According to r2SCAN+rVV10, the etch step (*O)2SiF(OH) + HF(g) + HF(g) → (*O)SiF2(OH) + *OH + HF(g) (HF breaking the Si-O back bond, with a second HF as the proton's relay) on a-SiO$_2$ with 4.1 OH/nm² (initial bond lengths at one Si site: Si–F 1.59 Å, Si–O 1.59, 1.61, 1.63 Å, cell area 1.45 nm²) (remark: one patch of a glass that a learned potential made; one site of one small amorphous model; the reference surface relaxed to a lower form; the surface is metastable, as it has a lower form) has a r(Si–F) for the newly formed bond, product of 1.58 Å and a r(O–H) for the newly formed bond, product of 0.96 Å.
At the r2SCAN+rVV10 level, the etch step (*Si)(*SiH)SiF2 + HF(g) + H2O(g) → (*Si)SiF3 + *SiH2 + H2O(g) (HF breaking the Si-Si chain bond, with H2O as the proton's relay; once the site has reacted with 1 HF) on hydrogen-terminated silicon (110) with one Si-H bond per top-layer atom (lateral cell size: 1.25 nm²) shows a length of the new silicon–fluorine bond in the reaction product of 1.62 Å and a length of the new silicon–hydrogen bond in the reaction product of 1.50 Å.
At the r2SCAN+rVV10 level, the etch step (*N)2(*NH)SiF + COF2(g) → (*N)2SiF2 + *NH(COF) (COF2 breaking the Si-N back bond (to *NH)) on β-Si3N4(0001) with 6.0 NH2 and 6.0 NH per nm² (1.50 nm² cell) shows a r(Si–F) for the newly formed bond, product of 1.64 Å and a r(N–C) for the newly formed bond, product of 1.34 Å.